DFT results

monoclinic ZrO2 (P21/c), Y on Zr's site next to Y on Zr's site, charge -1, spin 1/2, about C1 symmetry, nucleus: Zr with 7 O at 2.06 to 2.24 Å, 2.12 Å from the atom with the most spin | r2SCAN on HSE06 geometries (remark: this charge is never the stable one) | ⁹¹Zr nuclear quadrupole coupling constant (NQCC): -14.9 MHz | net unpaired spin inside the atomic Voronoi polyhedron: -0.018 electrons